First-principles data

[r2SCAN+U] Mn3In2O8 (P-1): states at the Fermi level per eV per atom of its element (Mn 3d) = 0.44, states at the Fermi level per eV per atom of its element (In 5s) = 0.020, states at the Fermi level per eV per atom of its element (In 5p) = 0.019, states at the Fermi level per eV per atom of its element (O 2p) = 0.15